Simulation summary

Compound, Symmetry, Theory, Result
TiCoNi, Imma, vdW-DF-cx, D(E) averaged from about 0.4 eV below to about 0.4 eV above E_F 1.420 states/eV per atom; spin polarisation near the Fermi level -11.87 %; maximum spin magnetic moment on a single atom 0.482 Bohr magnetons
SrCo₂Ge₂, Fmmm, AM05, D(E) averaged from about 0.4 eV below to about 0.4 eV above E_F 0.627 states/eV per atom
Au2CuSbSe4, I-42m, r2SCAN, D(E) averaged from about 0.4 eV below to about 0.4 eV above E_F 0.453 states/eV per atom; highest zone-center phonon frequency of the computed cell 184.8 cm⁻¹
ordered Hf₀.₅Ti₀.₅Nb₄, Cmmm, r2SCAN+SOC, D(E) averaged from about 0.4 eV below to about 0.4 eV above E_F 1.424 states/eV per atom
YRu₂GeSi, Fmm2, HISS+SOC, D(E) averaged from about 0.4 eV below to about 0.4 eV above E_F 0.317 states/eV per atom
ordered Ta₂Mo₀.₅W₀.₅, Cmmm, HSE06, D(E) averaged from about 0.4 eV below to about 0.4 eV above E_F 0.770 states/eV per atom; highest zone-center phonon frequency of the computed cell 225.9 cm⁻¹; energy relative to the composition-weighted average of Ta₅W and Mo₅W in their Cmmm forms -30.34 meV per atom
YNi₄Sn, Cmmm, HSE06, D(E) averaged from about 0.4 eV below to about 0.4 eV above E_F 0.498 states/eV per atom
Cu₂CoHfSe₄, I-42m, LDA, D(E) averaged from about 0.4 eV below to about 0.4 eV above E_F 0.620 states/eV per atom; maximum spin magnetic moment on a single atom 1.832 Bohr magnetons